When Ca2Pb4TeSe3S2 [Pmm2, No. 25] is calculated with HSE06, the volume is 28.5 Å³ per atom.